Simulation summary

r2SCAN meta-GGA predicts that Si on Zr's site next to Y on Zr's site in monoclinic ZrO2 (P21/c) (charge -1) has a Bader charge of O (one atom 0.5 Å from the defect's centre) of -1.51 e, a Bader charge of Zr (one atom 2.5 Å from the defect's centre) of 2.63 e, a Bader charge of O (one atom 2.6 Å from the defect's centre) of -1.31 e, a Bader charge of O (one atom 2.7 Å from the defect's centre, the lower in value of 2 sorts there) of -1.50 e, a Bader charge of O (one atom 2.7 Å from the defect's centre, the higher in value of 2 sorts there) of -1.37 e and a Bader charge of O (one atom 2.9 Å from the defect's centre, the lower in value of 2 sorts there) of -1.47 e. r2SCAN on r2SCAN+rVV10 geometries predicts that an O atom (in C5H5FeO3; bonded to O and C; one of 2 alike) of the adsorbed product of the step O-Fe(C5H5)* + O3 → O-Fe(C5H5O3)* (earlier: FeCp2 binds at O-H and loses Cp as CpH) on silanol-terminated SiO<sub>2</sub> (α-cristobalite, (101) face) with 4.9 single ≡Si–OH sites per nm² (surface coverage 0.61 nm⁻²) (remark: the product may have lower forms) has a Bader charge of O (ground state) of -0.53 e and a range of the initial-state O 1s shifts over the like atoms (highest less lowest) of 0.14 eV. r2SCAN on r2SCAN+rVV10 geometries predicts that a surface O atom (bonded to 3 Hf, and to C of the adsorbate; 1.0 Å below the adsorbate-free surface's top heavy atom) beside intact adsorbed COS on hydroxylated monoclinic HfO<sub>2</sub>(-111) surface (2.3 terminal OH/nm², 2.3 bridging OH/nm²) (surface coverage 0.76 nm⁻²) (remark: at best metastable, as a reacted form is lower) has a Bader charge of O (ground state) of -1.30 e and a Bader charge of O (with the core hole, counting its charge) of -0.79 e.